Calculated properties

* BeCd$_{3}$S$_{4}$ [P$\bar{4}$3m]: r²SCAN (remark: without LO-TO splitting) highest Γ-point phonon frequency 454 1/cm
* AgSnVO5 [C2/c]: r²SCAN (remark: has imaginary modes; without LO-TO splitting) highest Γ-point phonon frequency 893 1/cm
* Cu$_{3}$S$_{3}$Sc [R$\bar{3}$]: r²SCAN (remark: without LO-TO splitting) highest Γ-point phonon frequency 334 1/cm
* As$_{2}$Ge$_{3}$Se$_{6}$ [R$\bar{3}$m]: r2SCAN+rVV10 (remark: has imaginary modes; without LO-TO splitting) highest Γ-point phonon frequency 230 1/cm
* Cr4SiSe8 [F-43m]: r²SCAN (remark: without LO-TO splitting) highest Γ-point phonon frequency 362 1/cm
* CaLa$_{2}$MoO$_{6}$ [P2$_{1}$/c]: r2SCAN+U (remark: without LO-TO splitting) highest Γ-point phonon frequency 664 1/cm
* LiNaSe [Pnma]: r²SCAN (remark: without LO-TO splitting) highest Γ-point phonon frequency 370 1/cm
* AlCr$_{2}$O$_{6}$V [R3]: r2SCAN+U (remark: without LO-TO splitting) highest Γ-point phonon frequency 701 1/cm
* Hf$_{2}$N$_{4}$Zr [Cmcm]: r²SCAN (remark: without LO-TO splitting) highest Γ-point phonon frequency 718 1/cm
* ClCoO$_{3}$Sr$_{2}$ [P2$_{1}$/m]: r2SCAN+U (remark: without LO-TO splitting) highest Γ-point phonon frequency 620 1/cm
* AgCuHgSe$_{4}$Si [I$\bar{4}$]: r²SCAN (remark: without LO-TO splitting) highest Γ-point phonon frequency 397 1/cm
* Ca$_{4}$F$_{5}$N [Immm]: r²SCAN (remark: without LO-TO splitting) highest Γ-point phonon frequency 501 1/cm
* AgBiO$_{6}$Sr$_{3}$ [R$\bar{3}$c]: r²SCAN (remark: without LO-TO splitting) highest Γ-point phonon frequency 581 1/cm
* GaNbO$_{5}$Sr [C2/c]: r²SCAN (remark: has imaginary modes; without LO-TO splitting) highest Γ-point phonon frequency 884 1/cm
* AlTaO4 [Pbcn]: r²SCAN (remark: without LO-TO splitting) highest Γ-point phonon frequency 870 1/cm
* IrLaNiO$_{6}$ [P312]: r2SCAN+U (remark: without LO-TO splitting) highest Γ-point phonon frequency 735 1/cm